The (101) facet of Ga12Mn5 in Amm2, no. 38 was studied in r2SCAN, where its surface energy σ equals 1.02 J m-2. Within r2SCAN+U+rVV10, Ba4Cu3O8 in Cmcm, no. 63 is found to have a calculated smallest direct gap of 1.63 eV. The (110) facet of Sc4MnMgS8 in F-43m, no. 216 was studied in r2SCAN, where its r2SCAN molecular adsorption energy of NH3 equals -1.25 eV. Within r2SCAN, a He interstitial (He_i) in Sn5Pt5Nb4 in I-4, no. 82 is found to have a Δμ_tot of the cell upon incorporation of a single He atom of 0.00 Bohr magnetons. ZnGeO3 in C2/m, no. 12 was studied in PBEsol, where its bulk modulus equals 122 GPa. Al3InO6 in R3, no. 146 was studied in r2SCAN, where its ρ_calc equals 5.14 g/cc, its energy above the convex hull of competing phases equals 62 meV per atom and its E_coh per atom equals 5.90 eV per atom. The (001) facet of Ni4Cu18Te15 in P4mm, no. 99 (slab: large) was studied in RPBE (remark: relaxed again to a volume 8% larger than its try's), where its DFT-RPBE adsorption energy E_ads of H equals 0.29 eV, its DFT-RPBE adsorption energy E_ads of S equals -0.90 eV and its difference in energy of adsorption (H minus S) at the GGA-RPBE level equals 1.19 eV. Within r2SCAN, PdSbO4 in Cmmm is found to have a lowest energy among non-FM spin configurations, referenced to FM of -18.1 meV per magnetic atom. The (11-20) surface of Sr2MgCdAs2Te in R3m was studied in r2SCAN+rVV10, where its surface energy σ equals 0.82 J m-2. Within HSE06, Al2MgLiSbTe3 in Cm, no. 8 is found to have a calculated band-gap energy of 2.13 eV. TaTi2O6 in C2/m, no. 12 was studied in r2SCAN+U, where its volume per atom equals 10.7 Å3/atom. Within r2SCAN, AlCuMgLi in I-4m2, no. 119 is found to have a ρ_calc of 3.46 g/cc, an energy above the convex hull of competing phases of 25 meV per atom, an E_coh per atom of 2.88 eV per atom and a DOS at EF of 0.20 per eV per atom. Within r2SCAN+rVV10, MgLi2O2 in P6_3/mmc, no. 194 is found to have a volume per atom of 9.3 Å3/atom. Zr2Ba3S7 in Pnma, no. 62 was studied in r2SCAN+rVV10, where its net spin moment equals 0.00 μB/atom. Within PBEsol, SmPtGe in I41md is found to have a formation enthalpy of -1.06 eV per atom. Within r2SCAN, Ta3Be2N4 in P6_3/mmc, no. 194 is found to have a ρ_calc of 12.21 g/cc, an energy above the convex hull of competing phases of 237 meV per atom, an E_coh per atom of 6.66 eV per atom and a DOS at EF of 0.32 per eV per atom.